DFT results

Compound & Space group & System & Theory & Remark & Result \\
\hline
hexagonal TaNi$_{3}$ & No. 194 & (10-10) surface, film 8.8 angstroms in thickness & optB86b-vdW & - & density of states within about 0.2 eV of the Fermi level 0.483 states/eV per atom \\
monoclinic WSnS$_{2}$Se$_{2}$ & No. 8 & sheet, layer number N = 1 & r²SCAN+rVV10 & - & computed band gap 0.00 eV \\
monoclinic Be$_{2}$Sn$_{2}$PAs$_{3}$ & No. 5 & - & MACE-MPA-0 (machine-learned potential) & - & volume 21.9 Å³/atom \\
monoclinic IrPt$_{2}$S$_{6}$ & No. 12 & - & r²SCAN+D3(BJ)-ATM & - & density of states within about 0.4 eV of the Fermi level 0.431 states/eV per atom \\
orthorhombic Nb$_{2}$WTiO$_{8}$ & No. 65 & (010) surface, film 10.3 angstroms in thickness & GGA-PBEsol & - & work function 4.13 eV \\
Sc4Ag2ZnAl & R-3m & neutral Ag vacancy, 32-atom cell & HSEsol & - & density of states within about 0.4 eV of the Fermi level 0.558 states/eV per atom \\
monoclinic PtSeTe & No. 11 & (010) surface, film 7.8 angstroms in thickness & r2SCAN meta-GGA & doubtful & density of states within about 0.2 eV of the Fermi level 0.552 states/eV per atom \\
BaLaGe2 & Cmcm & - & GGA-PBEsol & - & formation energy -0.76 eV/atom \\
rhombohedral Rb$_{3}$WO$_{3}$F$_{3}$ & No. 146 & P substitutional on O, substitution level 1/9 & HSE06 hybrid DFT & - & computed gap between filled and empty levels 1.499 eV; net spin moment of the cell 1 μB; largest spin moment on one atom 0.481 μB \\
Zr2NiZn3 & P63/mmc & - & BEEF-vdW & - & density of states within about 0.4 eV of the Fermi level 0.909 states/eV per atom \\
monoclinic PdFePt$_{5}$ & No. 8 & - & r2SCAN meta-GGA & - & magnetic moment 0.75 μB/atom \\
hexagonal Mo$_{5}$Ge$_{3}$C & No. 193 & neutral vacancy on the C sublattice, 36 atoms/cell & DFT-LDA & - & density of states within about 0.4 eV of the Fermi level 0.809 states/eV per atom \\